Calculated properties

LiBa2CuP2 in P-6m2, Cd substituting for Li, 1 in 4
functional: r²SCAN
remark: doubtful
total magnetic moment per cell: 0.330 μB
highest spin magnetic moment among all atomic sites: 0.015 μB

intermetallic Pt7Cu in Fm-3m, No. 225, Co_Pt (next to 12 Pt), 1 in every 28 substituted
functional: GGA-PBEsol
remark: doubtful
total magnetic moment per cell: 3.513 μB

rh-In2O3, Pd_In, 1 in every 12 substituted
functional: GGA-PBEsol
total magnetic moment per cell: 0.920 μB
highest spin magnetic moment among all atomic sites: 0.493 μB

ferroelectric LiNbO3 in R3c, No. 161, Ge_Nb, 1 in every 8 substituted
functional: r2SCAN+D3(BJ)
total magnetic moment per cell: 1 μB
highest spin magnetic moment among all atomic sites: 0.246 μB

CaV2O5 in P21/m, H substituting for O (next to 3 V), 1 in 20
functional: r2SCAN+D3(BJ)-ATM
total magnetic moment per cell: 1 μB
highest spin magnetic moment among all atomic sites: 1.067 μB

corundum-type V2O3 in R-3c, No. 167, Mo_V, 1 in every 16 substituted
functional: HSE
remark: doubtful
total magnetic moment per cell: 27 μB
highest spin magnetic moment among all atomic sites: 2.132 μB

K2Cu3Se4O12 in P-1, No. 2, P_O (site 5 of 6), 1 in every 24 substituted
functional: GGA-PBEsol
remark: doubtful: the moment doesn't fit the electron count, so bands are partly filled on this k-mesh
total magnetic moment per cell: 4.297 μB
highest spin magnetic moment among all atomic sites: 0.554 μB

Sc2MnTeO8 in Cmmm, No. 65, Nb_Te, 1 in every 4 substituted
functional: r2SCAN+rVV10
total magnetic moment per cell: 11.07 μB
highest spin magnetic moment among all atomic sites: 2.587 μB

cesium iron oxide (Cs4FeO3) in P-1, No. 2, O_i^×, 32 atoms/cell
functional: DFT-LDA
total magnetic moment per cell: 16.04 μB
highest spin magnetic moment among all atomic sites: 3.837 μB

Cs2SiH6 in Fm-3m, No. 225, H_i^×, 36 atoms/cell
functional: r²SCAN
total magnetic moment per cell: 1 μB
highest spin magnetic moment among all atomic sites: 0.044 μB

Mg3Cd3Se4Te2 in P3m1, No. 156, Sb_Te (next to 4 Cd), 1 in every 8 substituted
functional: TASK
remark: doubtful: the moment doesn't fit the electron count, so bands are partly filled on this k-mesh
total magnetic moment per cell: 0.846 μB
highest spin magnetic moment among all atomic sites: 0.206 μB

hafnium zirconium oxide (Hf3ZrO8) in Pm, No. 6, V_Zr^×, 48 atoms/cell
functional: r²SCAN
remark: doubtful
total magnetic moment per cell: 4 μB
highest spin magnetic moment among all atomic sites: 0.814 μB

strontium iridium oxide (Sr3IrO6) in P21/c, No. 14, Y_Sr (8-fold site), 1 in every 12 substituted
functional: GGA-PBEsol
remark: not the ground state; doubtful: the cell isn't fully relaxed
total magnetic moment per cell: 5.035 μB
highest spin magnetic moment among all atomic sites: 1.193 μB

strontium tin oxide (Sr3Sn2O7) in Cmcm, No. 63, H_O (site 1 of 4), 1 in every 28 substituted
functional: r²SCAN
total magnetic moment per cell: 1 μB
highest spin magnetic moment among all atomic sites: 0.096 μB

stannite Cu2CdSiTe4 in I-42m, No. 121, Cr_Cd, 1 in every 4 substituted
functional: r²SCAN
total magnetic moment per cell: 4 μB
highest spin magnetic moment among all atomic sites: 3.898 μB

magnesium aluminum selenide (MgAl2Se4) in I-42m, No. 121, Sb_Se, 1 in every 20 substituted
functional: r²SCAN
total magnetic moment per cell: 1 μB
highest spin magnetic moment among all atomic sites: 0.348 μB

manganese zinc oxide (MnZn2O3) in Cc, No. 9, Se_O (site 1 of 3), 1 in every 18 substituted
functional: WC
total magnetic moment per cell: 0.074 μB
highest spin magnetic moment among all atomic sites: 4.374 μB

ScAl2N3 in P3m1, neutral N vacancy (site 6 of 6), 48-atom cell
functional: r²SCAN
remark: doubtful: the moment doesn't fit the electron count, so bands are partly filled on this k-mesh
total magnetic moment per cell: 0.625 μB
highest spin magnetic moment among all atomic sites: 0.027 μB

francium silver gallium fluoride (Fr2AgGaF6) in Fm-3m, No. 225, V_F^×, 30 atoms/cell
functional: r2SCAN+D3(BJ)-ATM
remark: doubtful: the moment doesn't fit the electron count, so bands are partly filled on this k-mesh
total magnetic moment per cell: 0.778 μB
highest spin magnetic moment among all atomic sites: 0.198 μB

Zn3Si3WO12 in R3, Ga substituting for Zn, 1 in 6
functional: OFR2
total magnetic moment per cell: 1 μB
highest spin magnetic moment among all atomic sites: 0.678 μB

intermetallic Ti3RuCu2 in P4/mmm, No. 123, V_Ru^×, 24 atoms/cell
functional: HSE12
remark: doubtful
total magnetic moment per cell: 10.12 μB

SnGe2SiSe8 in P2, In substituting for Ge (site 2 of 2), 1 in 8
functional: BEEF-vdW
remark: doubtful: the moment doesn't fit the electron count, so bands are partly filled on this k-mesh
total magnetic moment per cell: 0.801 μB
highest spin magnetic moment among all atomic sites: 0.065 μB

Cu3InO6 in C2/m, Au substituting for Cu (4-fold site), 1 in 9
functional: BLYP
remark: doubtful: the run may have ended in a false, metastable or unconverged electronic or spin state
total magnetic moment per cell: 0.027 μB
highest spin magnetic moment among all atomic sites: 0.007 μB

magnesium indium vanadium oxide (Mg2InVO6) in R3, No. 146, Vac_V^×, 40 atoms/cell
functional: GGA-PBEsol
total magnetic moment per cell: 5 μB
highest spin magnetic moment among all atomic sites: 0.555 μB

potassium lithium sulfide (KLiS) in P63/mmc, No. 194, Br_S, 1 in every 8 substituted
functional: GGA-PBEsol
remark: doubtful
total magnetic moment per cell: 0.101 μB
highest spin magnetic moment among all atomic sites: 0.003 μB

thortveitite-type Sc2Ge2O7, Li_Ge, 1 in every 6 substituted
functional: r²SCAN
total magnetic moment per cell: 3 μB
highest spin magnetic moment among all atomic sites: 0.695 μB

Ga6Al2N3As5 in P1, No. 1, O_N (site 2 of 3), 1 in every 6 substituted
functional: HSE
remark: doubtful
total magnetic moment per cell: 0.000 μB
highest spin magnetic moment among all atomic sites: 0.000 μB

BaB2GeO6 in R-3, No. 148, Ga_Ge, 1 in every 7 substituted
functional: HLE17
total magnetic moment per cell: 0.999 μB
highest spin magnetic moment among all atomic sites: 0.084 μB

thallium copper indium chloride (TlCu2InCl6) in R-3, No. 148, Pb_In, 1 in every 4 substituted
functional: r²SCAN
total magnetic moment per cell: 1 μB
highest spin magnetic moment among all atomic sites: 0.112 μB

francium indium oxide (FrInO2) in I-42d, No. 122, V_In^×, 32 atoms/cell
functional: DD-RSH-CAM
total magnetic moment per cell: 3 μB
highest spin magnetic moment among all atomic sites: 0.740 μB

SnO in Pca21, Cu substituting for Sn, 1 in 16
functional: rVV10
total magnetic moment per cell: 0.926 μB
highest spin magnetic moment among all atomic sites: 0.444 μB

Tl4Br3At in Cmmm, Cd substituting for Tl (next to 2 At and 4 Br), 1 in 16
functional: r²SCAN
total magnetic moment per cell: 1 μB
highest spin magnetic moment among all atomic sites: 0.440 μB